Within r²SCAN, Al5N2Sb3 (No. 44) is found to have a wavenumber of the lowest-lying optical phonon at the Brillouin zone centre (negative if imaginary) of 65.38 cm⁻¹.
Mg2SeTe (No. 122) ((001) in-plane biaxial strain of -1.2%) was studied in r²SCAN, where its cell volume per atom equals 29.6 Å3/atom.
Within r²SCAN, Bi2Cd2Mg (No. 164) is found to have a cell volume per atom of 28.5 Å3/atom.
Within r²SCAN, GaW2Si3 (No. 99) is found to have a ρλ along the c-axis of 46.33 10⁻¹⁶ Ω m².
InAl2GaBAs5 (Cm) (+3% biaxial strain in the (001) plane, other dimensions held) was studied in HSE, where its calculated minimum direct energy gap equals 1.196 eV, its ΔE vs. the undeformed cell equals 20.56 meV per atom and its average in-plane stress (tensile positive) equals 4.730 GPa.
BiHgKF6 (No. 174) was studied in r²SCAN, where its bulk modulus equals 78 GPa.
CrAg3Te4 (P-43m) was studied in PET-OMat-S (machine-learned potential), where its heat of formation equals -0.07 eV/atom.
Bi7In8P (No. 216) was studied in AK13, where its calculated band-gap energy equals 0.00 eV.
Within MACE-MPA-0 (machine-learned potential), rutile GeO2 (No. 136) ([001], [100] shear strain component = +3.6%) is found to have a wavenumber of the lowest-lying optical phonon at the Brillouin zone centre (negative if imaginary) of 158.6 cm⁻¹.
Within HSE, Zn3MoTi2 (No. 123) (remark: doubtful: it includes the strain energy of another functional's geometry) is found to have a heat of formation of -0.04 eV/atom.
Within WC, SnTi2Mg (No. 123) (using the MgSc2Sn cell parameters) (remark: doubtful) is found to have a magnetization M of 0.00 μ_B/atom.
LuSc3Hf2C4 (C2) was studied in r²SCAN, where its D_calc equals 7.566 g/cm^3, its average distance from each atom to its closest neighbor equals 2.299 Å, its lattice parameter a equals 5.760 Å, its cell parameter along the b axis equals 10.07 Å, its unit-cell parameter c equals 5.760 Å and its β (conventional cell) equals 110.1 degrees.